Computed values

Q: What does DFT (r2SCAN) give for tetragonal BiAl₂As (space group I-42d)?
A: The shear elastic modulus is 34 GPa and the elastic modulus (E) is 86 GPa.

Q: What does HSEsol give for orthorhombic In₂BaSe₄ (space group Fddd)?
A: The magnetization M is 0.00 μB per atom.

Q: What does hybrid DFT (HSE06) give for orthorhombic Nb₂MgO₄ (space group Pnnm)?
A: The V/N is 11.0 Å3/atom.

Task: estimate the r2SCAN+rVV10 result for the (110) surface of tetragonal Ga₄GeSe₄ (space group I-4).
Answer: ionization potential (IP) 5.79 eV

Task: estimate the anisotropic Eliashberg theory in r2SCAN result for orthorhombic Rh₂B (space group Pbcn) (spin-orbit: if heavy).
Answer: r2SCAN superconducting critical temperature from the anisotropic Eliashberg equations with any spin–orbit coupling (SOC) correction applied 0.5 K

Q: What does RPBE against the same mixture relaxed again give for Hf2ZnGe2As2 (space group P-4m2) (compare: mixture)?
A: The ΔE_RPBE vs. competing-phase mixture is 42 meV/atom.

Q: What does hybrid DFT (HSE06) give for Re2SiP2 (space group P-4c2)?
A: The calculated min. direct gap is 1.08 eV.

Q: What does r2SCAN+U give for hexagonal MnMgGe₃O₈ (space group P6₃mc)?
A: The maximum on-site magnetic moment is 4.17 μ_B, the volume magnetization μ0M is 0.00 T and the energetic preference for ferromagnetism over the lowest-lying alternative ordering is -1 meV per magnetic atom.

Q: What does DFT (r2SCAN) give for triclinic Nb₂TiZrO₆N₂ (space group P-1)?
A: The crystal density is 4.64 g/cc, the E_compound − E_competing phases is 69 meV/atom and the energy of cohesion is 6.85 eV/atom.

Q: What does DFT (PBEsol) give for tetragonal NbTaGeSi₃ (space group P4mm)?
A: The crystal density is 8.05 g/cc, the E_compound − E_competing phases is 95 meV/atom and the DOS at the Fermi level is 0.28 per eV per atom.

Q: What does HSE06+D3 give for 1T-titanium dichloride (remark: the magnetic order is undecided)?
A: The maximum on-site magnetic moment is 1.49 μ_B, the volume magnetization μ0M is 0.00 T and the energetic preference for ferromagnetism over the lowest-lying alternative ordering is -54 meV per magnetic atom.

Q: What does DFT (r2SCAN) give for monoclinic Fe₂BiGdO₆ (space group Pm)?
A: The heat of formation is -2.04 eV/atom.

Task: estimate the r2SCAN+rVV10 result for orthorhombic InZn₂PS₂ (space group Imm2).
Answer: crystal density 4.40 g/cc, E_compound − E_competing phases 52 meV/atom and energy of cohesion 3.33 eV/atom

Task: estimate the DFT (PBEsol) result for triclinic ThAlGa₃CaN₆ (space group P1) (remark: without LO-TO splitting).
Answer: highest phonon wavenumber at q = 0 (without LO–TO splitting) 746 1/cm

Q: What does DFT (r2SCAN) give for hexagonal silica (space group P6₁)?
A: The εs is 3.9.
Experimentally, SiO2 (amorphous, quartz glass) has a static permittivity of 3.8.

Task: estimate the DFT (r2SCAN) result for tetragonal Al₂ZnNi₃ (space group P4/mmm).
Answer: magnetization M 0.00 μB per atom

Task: estimate the r2SCAN, for the best-conducting or the mean polarisation result for monoclinic Bi₆Ba₅O₁₈ (space group C2/c).
Answer: lowest plasmon energy for the electric field along the most conductive direction or averaged over directions 1.74 eV

Task: estimate the r2SCAN+U with independent particles and r2SCAN+U's gap result for monoclinic VNbYCaO₆ (space group Pc) (gap: own, wavelength: 589, thickness: 30).
Answer: variation of the optical absorption onset with polarisation 0.11 eV, optical absorption coefficient α at 589 nm 16.28 per μm, theoretical maximum solar cell efficiency for a film 30 nm thick 13.8 % and IPA optical dielectric constant 6.65

Q: What does Boltzmann equation in the hybrid HSE06, with Li's mass set to 63.5 give for monoclinic NiLi₂GeO₄ (space group C2/m) (temperature: 300, mass of: Li, mass: 63.5) (remark: without scattering by spins)?
A: The BTE-calculated LTC along the b axis at 300 K using the HSE06 hybrid functional with one element assigned a different mass is 7.49 W m-1 K-1 and the HSE06 phonon thermal conductivity in the c direction at 300 K from the Boltzmann transport equation with the mass of one atomic species changed is 5.85 W m-1 K-1.

Q: What does DFT (r2SCAN) give for monoclinic TaMg₂Cu₃O₆ (space group C2/m)?
A: The K0 is 135 GPa.

Q: What does r2SCAN+rVV10 give for rhombohedral HfSr₂Si₂O₈ (space group R-3m) (remark: without LO-TO splitting)?
A: The highest phonon wavenumber at q = 0 (without LO–TO splitting) is 1140 1/cm.

Task: estimate the r2SCAN+rVV10 result for monoclinic sodium orthoniobate (space group P2/c).
Answer: magnetization M 0.00 μB per atom

Q: What does Ziman's formula (on r2SCAN's electron-phonon coupling, with PBEsol's spin-orbit correction) give for trigonal InZrHf₂B₄ (space group P3m1) (spin-orbit: if heavy)?
A: The r2SCAN phonon-limited temperature coefficient of resistivity α at 300 K with any correction for spin-orbit coupling is 0.408 % per K.

Task: estimate the derived from first-order quasi-harmonic phonons in HSE06 (with r2SCAN's k-mesh correction) result for orthorhombic Sc₂Ba₂O₅ (space group Pbam).
Answer: thermoelastic relaxation strength ΔTE (HSE06, T = 300 K) 16.21 parts per thousand